{"compound": "Au2SCl2", "space_group": "#2", "method": "r²SCAN+rVV10", "per-atom electron population of the occupied Au(5d) states": 9.4, "mean energy of the filled gold 5d states measured from the valence band edge [eV]": -4.06, "per-atom electron population of the occupied S(3p) states": 4.4, "mean energy of the filled sulfur 3p states measured from the valence band edge [eV]": -4.67, "per-atom electron population of the occupied Cl(3p) states": 5.4, "mean energy of the filled chlorine 3p states measured from the valence band edge [eV]": -3.38}